According to LAK ΔSCF on r2SCAN geometries, a-GaZnO (Ga:Zn = 1:5) (without defects) (remark: such values missed their lab check; a learned potential made the glass) has a maximum over 7 quenched samples of the change in the average O 1s minus Zn 2p binding-energy separation relative to crystalline ZnO of -0.11 eV and a 1σ spread of the change in the mean binding energy difference (O 1s − Zn 2p) across 7 quenched samples of 0.1 eV.